First-principles data

| Formula | Symmetry | System | Theory | Remark | Result |
|---|---|---|---|---|---|
| GdFeO3-type SrRuO3 | - | [010], [001] shear strain component = +1.5% | MACE-MPA-0 (machine-learned potential) | - | energy relative to the unstrained cell 0.497 meV/atom; shear stress 0.847 GPa |
| HfGeW2O10 | Pmm2 | -3% equibiaxial strain in (001) | SevenNet-l3i5 (machine-learned potential) | - | energy relative to the unstrained cell 33.61 meV/atom; mean in-plane stress, positive in tension -13.81 GPa |
| In2GaAs3 | P63mc | +1% equibiaxial strain in (0001) | DFT (LDA) | - | energy relative to the unstrained cell 2.111 meV/atom; mean in-plane stress, positive in tension 1.285 GPa |
| Nb3W4 | Cm | +4.5% shear strain between [010] and [001] | optB88-vdW | - | energy relative to the unstrained cell 11.87 meV/atom; shear stress 4.880 GPa |
| YMn2O4 | C2/c | -1% equibiaxial strain in (001) | SevenNet-0 (machine-learned potential) | not the ground state | energy relative to the unstrained cell 1.493 meV/atom; mean in-plane stress, positive in tension -1.794 GPa |
| CaCd2As2 | P-3m1 | -1.5% biaxial strain in the (0001) plane | WC | - | energy relative to the unstrained cell 4.358 meV/atom; mean in-plane stress, positive in tension -1.994 GPa |
| MnS | P63/mmc | uniaxial strain ε = -2.4% along [11-20] | PET-OMat-S (machine-learned potential) | - | energy relative to the unstrained cell 2.443 meV/atom; uniaxial stress, positive in tension -2.419 GPa |
| Sc2Ge2Te5 | P-3m1 | +2.4% biaxial strain in the (0001) plane, other dimensions held | DFT (LDA) | - | energy relative to the unstrained cell 10.17 meV/atom; mean in-plane stress, positive in tension 2.367 GPa |
| B2NP | Cm | -1.2% uniaxial strain along [001] | PBE+D3(BJ) | - | energy relative to the unstrained cell 1.755 meV/atom; uniaxial stress, positive in tension -4.721 GPa |
| ordered Ge0.5Si0.5O2 | I-4 | -3% equibiaxial strain in (001) | DFT-PBEsol | - | energy relative to the unstrained cell 3.619 meV/atom; mean in-plane stress, positive in tension -1.071 GPa |
| GeSi2 | Cm | uniaxial strain ε = +1.6% along [010] | Tersoff (force field) | - | energy relative to the unstrained cell 2.141 meV/atom; uniaxial stress, positive in tension 1.890 GPa |
| Zn4ZrSb2As2 | P4/mmm | +3% equibiaxial strain in (001) | DFT-PBE | doubtful | energy relative to the unstrained cell 12.59 meV/atom |
| AlSb | - | +3% equibiaxial strain in (111) | MACE-MPA-0 (machine-learned potential) | - | energy relative to the unstrained cell 16.86 meV/atom; mean in-plane stress, positive in tension 2.853 GPa |
| ordered Na0.25Li1.75O | P-43m | [110], [001] shear strain component = +1.5% | PET-OMat-S (machine-learned potential) | - | energy relative to the unstrained cell 0.121 meV/atom; shear stress 0.295 GPa |
| γ-Si3N4 | Fd-3m | +1% biaxial strain in the (001) plane, other dimensions held | PET-OMat-S (machine-learned potential) | - | energy relative to the unstrained cell 3.633 meV/atom; mean in-plane stress, positive in tension 6.676 GPa |
| SiO2 | Ima2 | +4.5% shear strain between [001] and [100] | DFT-PBE | - | energy relative to the unstrained cell 2.237 meV/atom; shear stress 0.842 GPa |